crystal & space group & theory & N(E) within ~0.2 eV of E$_{F}$ [states/eV per atom] & G$_{VRH}$ [GPa] & VRH Young's modulus [GPa] & Poisson's ratio (Voigt–Reuss–Hill average) & polycrystalline longitudinal elastic wave velocity v$_{l}$ [km/s] & v$_{t}$ (polycrystal) [km/s] \\
\hline
CsBiN & C2/m, No. 12 & DFT-PBEsol & 0.536 & 5.67 & 14.43 & 0.271 & 1.854 & 1.039 \\